Te (P3121), at 1.5 GPa | r2SCAN meta-GGA (remark: doubtful: two programs disagree under PBEsol) | linear expansion coefficient α_∥c at 300 K 0.484 ×10⁻⁶ K⁻¹ [expt.: Te (A8, P3121) at ambient pressure: linear thermal expansion coefficient = -1.6 10⁻⁶/K (along c)]